Calculated properties

dissociation of adsorbed CHC(CH)NCH into adsorbed CHCCH and HCN on the Si-terminated CoSi2(111) surface
functional: rev-vdW-DF2
remark: not checked against measurements
reaction energy with each species adsorbed separately: 0.17 eV

clean Al(111) surface, O atom (in Cl2MoO2; bonded to Mo, and to 3 Al of the surface; one of 2 alike) of reacted MoO2Cl2 (split into ClMo (on Al), 2 × O (on Al) and Cl (on Al)), coverage = 0.91/nm2
functional: PBEsol ΔSCF on r2SCAN+rVV10 geometries
remark: not checked against measurements; other products may be lower
O 1s XPS chemical shift referenced to O bonded to Mo in the free MoO2Cl2 molecule after addition of the adsorbate-free surface's work function: -3.00 eV

underdense amorphous InGaZnO4 of density 4.75 g/cm³, H atom (neighbours Ga at 1.57 Å (which has 3 O); nearest O at 2.73 and 2.86 Å) at an O vacancy holding one H (charge +1; as H on metal; the missing O was bonded to 2 In and 1 Ga; nearest metals Ga at 1.7 Å, In at 2.1 Å, Zn at 3.3 Å, In at 3.4 Å and In at 3.6 Å)
functional: DFT (r2SCAN)
remark: such values missed their lab check, which had only other elements; a learned potential made the glass; includes a lasting rearrangement of the glass
electric quadrupole coupling constant C_Q of the ²H nucleus: 0.070 MHz
ηQ: 0.06

Te-doped m-ZrO2 (P21/c), 6.25 cat% Te, relaxed lattice parameters and positions (zero stress), one Zr30Te2O64 SQS, no configurational averaging
functional: DFT (r2SCAN)
remark: not checked against measurements
energy relative to the polar orthorhombic Pca2_1 phase: -51.9 meV per formula unit

pair of neutral Li and Pb atoms in vacuum, ΔE = E_pair − ΣE_atom, lowest electronic state identified
functional: scalar-relativistic Hartree-Fock
remark: not checked against measurements; lacks spin-orbit coupling, which matters here
two-body interaction energy at 0.7 Å separation: 160.5 eV
two-body interaction energy at 0.8 Å separation: 102.6 eV
two-body interaction energy at 0.9 Å separation: 66.30 eV
two-body interaction energy at 1 Å separation: 43.72 eV
two-body interaction energy at 1.1 Å separation: 29.57 eV
two-body interaction energy at 1.2 Å separation: 20.45 eV

Si–N bond cleavage in the silicon nitride cluster model Si(NH2)3-N(SiH3)2 by HF with H3PO4 in aqueous solution, associative route in 1 M pre-associated etchant with 3 extra explicit solvent waters
functional: ωB97M-V/SMD//B3LYP-D4
remark: this method missed its lab check; probably overstates the barrier, as another protonated group would leave first; ωB97M-V's Si-N barriers are far below those from measured etch rates
largest free energy barrier at 25 °C measured from the reactants or any preceding on- or off-pathway minimum: 121.3 kJ/mol
log10 k (Eyring, per bond, k in s⁻¹, 25 °C, 1 M preassociated etchant): -8.5

Ru(acac)2* → Ru(acac)* + acac* on Ru(0001), acac: acetylacetonate
functional: rev-vdW-DF2
remark: this method puts whole depositions too far uphill
reaction energy with each species adsorbed separately: 0.21 eV

iPrOH adsorbed on bare NiSi(010), in the setting Pnma, whose b is the shortest axis, adsorbed as the whole molecule, 0.89 per square nanometre
functional: r2SCAN+rVV10
remark: not checked against measurements; the thin slab distorts; the surface is metastable, as it has a lower form
adsorption energy, negative when adsorption is favourable: -1.28 eV

H2S adsorbed on GaN(0001), with H on three in four of the top Ga atoms, adsorbed as the whole molecule, 0.95 per square nanometre
functional: RPBE-D3//r2SCAN+rVV10
remark: not checked against measurements; the slab has an unscreened polarization field
adsorption energy, negative when adsorption is favourable: -1.14 eV

non-crystalline SiOCN with 11 atom % H (represented by Si40O40N18C10H14), reaction Si-N + HF → Si-F + H-N of one molecule with one Si-N bond, one typical site, r(Si–N) = 1.72 Å, CN of attacked Si = 2 O + 2 N, CN of leaving N = 3 Si, θ(Si–N–Si) = 122°, 127° from the reacting bond
functional: rev-vdW-DF2 on r2SCAN+rVV10 geometries
remark: barely checked against measurements; the glass is a bond-switching model; probably about 0.2 eV too low, to judge by coupled cluster on molecules; the attacked bond doesn't fully break
saddle-point energy (isolated molecule + pristine glass taken as zero): 0.89 eV
barrier height from the molecule's lowest-energy configuration adjacent to the bond: 1.24 eV

the aqueous cleavage of the Si-N bond of SiF3-NHSiH3 (a cluster model of silicon nitride) by HF2⁻ with NH4⁺, 3 further explicit waters, etchant at 1 mol/L, its parts already together, associative path
functional: r2SCAN-D4/SMD//B3LYP-D4
remark: this method missed its lab check; the vibrations don't confirm a saddle
Gibbs energy of activation Δ‡G for TS1 measured from the isolated reactants (formation of the Si-F bond, 25 °C): 27.4 kJ/mol

amorphous Ga-Zn-O with Ga:Zn = 1:2, Zn atom (neighbours O at 1.93, 2.07, 2.10 and 2.20 Å; nearest metal Ga at 2.86 Å; 1.91 Å from the defect) at an O vacancy (charge +1; the missing O was bonded to 2 Ga and 1 Zn; nearest metals Ga at 1.7 Å, Zn at 1.9 Å, Zn at 2.5 Å, Ga at 3.2 Å and Zn at 3.6 Å)
functional: LAK on r2SCAN geometries
remark: a learned potential made the glass; this form is never the stable one in HSE06
Ns↑ − Ns↓ in the atom's PAW sphere: 0.020 electrons
α minus β p-electron population in the atom's PAW sphere: 0.030 electrons
nd↑ − nd↓ in the atom's PAW sphere: 0.017 electrons